Simulation summary

* TiScSi2 (Amm2): r2SCAN meta-GGA volume 16.4 Å³ per atom
* RuCoP (P4/nmm): r2SCAN meta-GGA volume 11.8 Å³ per atom